Simulation summary

compound	space group	method	remark	result
monoclinic TaNb₃	P2/m	SCAN	-	calculated band gap 0.00 eV
rhombohedral SnB₂TiS₆	R3̄	TM	-	volume 19.7 Å³/atom
monoclinic BaAs₂P	C2/m	DFT (PBEsol)	without LO-TO splitting	top optical phonon 422 cm-1
orthorhombic AgCuIn₂	Amm2	r2SCAN meta-GGA	-	density of states within about 0.2 eV of the Fermi level 0.278 states/eV per atom; Drude plasma energy (mean over directions) 7.900 eV; resistivity times mean free path, ρλ (mean over directions) 10.15 10⁻¹⁶ Ω m²